Simulation summary

Formula	Case	Theory	Remark	Result
bare Mo(110)	reaction ZnEt2 → C4H9Zn* + H* (by C-H scission; ZnEt2 = diethylzinc) at a full inhibitor layer of (dimethylamino)trimethylsilane (bound by SiMe3(NMe2) → SiC5H14N* + ½ H2; 2.0 per nm²), 1.54 nm² cell	optB88-vdW//r2SCAN+rVV10	not checked against measurements; an unconfirmed saddle; the inhibitors move aside, over an unknown barrier	apparent activation energy relative to the separated reactants -0.36 eV; activation energy Ea referenced to the adsorbed state 0.64 eV; shift of the transition-state energy by the inhibitor, inhibited less uninhibited surface, each at its best site 1.03 eV
bare amorphous InGaZnO4	C atom (bonded to 2 H and C, and to Zn of the surface) of intact adsorbed GaEt3, coverage 0.86 per nm²	r2SCAN ΔSCF on r2SCAN+rVV10 geometries	its lab check passed, but had no case like this; one small patch, and a learned potential made the glass; partly dissociated, with a bond stretched by over 18%; at best metastable, as a reacted form is lower	C 1s core ionization energy (relative to the vacuum level of the surface with no adsorbate, calibrated using one experimental peak) 289.98 eV